Simulation summary

* CO2–NiSi(010) adsorption system (nickel/silicon surface termination, Miller indices in the b < a < c setting): rev-vdW-DF2 shortest bond from adsorbate O to surface Si 1.70 Å, shortest bond from adsorbate C to surface Si 1.97 Å, longest O-C bond length within the adsorbate 1.39 Å
* atomic O adsorbed on Mo/Si-terminated tetragonal MoSi2(110): rev-vdW-DF2 shortest bond from adsorbate O to surface Si 1.82 Å, shortest bond from adsorbate O to surface Mo 2.24 Å
* SiI2OCH3/TaSi2(10-12) (Si-terminated): rev-vdW-DF2 shortest bond from adsorbate O to surface Si 1.88 Å, shortest bond from adsorbate Si to surface Ta 2.54 Å, shortest bond from adsorbate Si to surface Si 2.79 Å, shortest bond from adsorbate I to surface Ta 3.18 Å, C-H bond length within the adsorbate 1.10 Å, C-O bond length within the adsorbate 1.46 Å
* SiCl2OCH3 adsorbed on Si-terminated NbSi2(10-12): rev-vdW-DF2 shortest bond from adsorbate O to surface Si 1.81 Å, shortest bond from adsorbate Si to surface Nb 2.61 Å, shortest bond from adsorbate Si to surface Si 2.68 Å, C-H bond length within the adsorbate 1.10 Å, C-O bond length within the adsorbate 1.46 Å, O-Si bond length within the adsorbate 1.82 Å
* O adatom on Si-terminated NiSi2(111): rev-vdW-DF2 shortest bond from adsorbate O to surface Si 1.55 Å
* SiCl3OC(CH3)(CHC(CH3)(O)) on the Si-termination of CoSi2(111): rev-vdW-DF2 (remark: a lower, chelated state may have been missed) shortest bond from adsorbate O to surface Si 1.74 Å, shortest bond from adsorbate C to surface Co 2.25 Å, shortest bond from adsorbate C to surface Si 1.98 Å, longest C-C bond length within the adsorbate 1.52 Å, longest C-O bond length within the adsorbate 1.43 Å, O-Si bond length within the adsorbate 1.62 Å
* O3/β-Si3N4(0001) (clean surface), coverage 0.67 per nm², intact: r2SCAN+rVV10 (remark: the surface is metastable, as it has a lower form; at best metastable, as a reacted form is lower in r2SCAN+rVV10) shortest bond from adsorbate O to surface Si 1.69 Å, largest change in O-O bond length on adsorption 0.296 Å
* OH adsorbed on Si-terminated Mo3Si(110): rev-vdW-DF2 shortest bond from adsorbate O to surface Si 1.68 Å, O-H bond length within the adsorbate 0.97 Å
* acetic acid adsorbed on dried amorphous SiO2, with strained, exposed Si and 1.4 free OH per nm², coverage 0.69 per nm², intact: r2SCAN+rVV10 (remark: one small patch, and a learned potential made the glass; the surface is metastable, as it has a lower form; at best metastable, as a reacted form is lower in r2SCAN+rVV10) shortest bond from adsorbate O to surface Si 1.79 Å, shortest hydrogen bond (O-H···O, from the adsorbate's H to the acceptor) 1.42 Å, largest change in O-H bond length on adsorption 0.097 Å, largest change in C-O bond length on adsorption -0.078 Å, largest change in C-C bond length on adsorption -0.017 Å